Calculated properties

intermetallic YNiAu (P2₁/c)
functional: HSE
mean density of states in a window of roughly ±0.4 eV centred on E_F: 0.492 states/eV per atom

Al5P4Sb (I-4)
functional: HISS+SOC
calculated lowest direct band-gap energy E_dir: 2.623 eV
hole effective mass (harmonic mean over directions): 0.408 m_0

Ir3InAl2 (P4/mmm), (110) surface, 10.5 Å film
functional: GGA-PBEsol
mean density of states in a window of roughly ±0.2 eV centred on E_F: 0.453 states/eV per atom

MgNi2Si2 (I4/mmm), Zn substituting for Si, 1 in 10
functional: r²SCAN
substitution energy E_sub: 0.93 eV

Mg2SiO4 (Fddd), (001) surface, 8.1 Å film
functional: HSE
electron affinity χ: 2.94 eV

intermetallic BaMnAl₃ (Pm3̄m), Ca substituting for Ba, on 1 of 8 sublattice sites
functional: r2SCAN+rVV10+SOC
mean density of states in a window of roughly ±0.4 eV centred on E_F: 0.350 states/eV per atom

silver indium antimonide Ag₆InSb (P6̄m2), Cd substituting for Ag (site 1 of 2), on 1 of 18 sublattice sites
functional: HSE
remark: doubtful: it includes the strain energy of another functional's geometry
substitution energy E_sub: 0.09 eV

Hf₂Zr₂FeNiAs₂ (Pm)
functional: GGA-PBEsol
mean density of states in a window of roughly ±0.4 eV centred on E_F: 0.758 states/eV per atom
mixing enthalpy with respect to Pm Zr₄FeNiAs₂ and Pm Hf₄FeNiAs₂: 0.140 meV/atom

intermetallic IrCo₂Ga(110) surface (F4̄3m), 6.2 Å thick film
functional: HSE
mean density of states in a window of roughly ±0.2 eV centred on E_F: 0.270 states/eV per atom
spin polarisation near the Fermi level: -1.88 %
largest local magnetic moment (spin contribution): 2.458 μB

lanthanum yttrium bismuth telluride LaYBiTe (R3m), (112̄0) face, 9.0 Å thick film
functional: SCAN+rVV10
calculated band gap E_g: 0.00 eV

CdHgS2 (I-42d), neutral Cd-on-Hg antisite, 32-atom cell
functional: evGW0@PBEsol
calculated max. energy gap near E_F: 0.678 eV
calculated energy separation between the highest filled and lowest empty states: 0.678 eV

Ga₄AlN₂P₃, slab model of the (112̄0) surface, thickness: approx. 7 Å, indexing: ordered cell, substitution: As for outermost P
functional: HSE
calculated lowest direct band-gap energy E_dir: 1.971 eV

1T-platinum diselenide, Cd substituting for Pt, on 1 of 9 sublattice sites
functional: HSE06+D3(BJ)
mean density of states in a window of roughly ±0.4 eV centred on E_F: 0.183 states/eV per atom

titanium oxide Ti₅O₂ (C2/c), (001) face, 5.4 Å thick film
functional: HSE
calculated band gap E_g: 0.00 eV

rubidium sodium lanthanum fluoride Rb₂NaLaF₆ (I4/m), (100) face, 9.5 Å thick film
functional: HISS
electron affinity χ: 1.22 eV

tantalum molybdenum oxide TaMoO₄ (I4₁md)
functional: PET-OMat-S (machine-learned potential)
remark: doubtful: it relaxed to a cell whose proportions differ from the given one's by over 8%
polycrystalline shear modulus in the Voigt-Reuss-Hill approximation: 84.06 GPa
polycrystalline Young's modulus (Hill): 221.6 GPa
elastic stiffness constant C11: 427.9 GPa
elastic stiffness constant C12: 24.42 GPa
elastic stiffness constant C13: 140.8 GPa
elastic stiffness constant C33: 363.5 GPa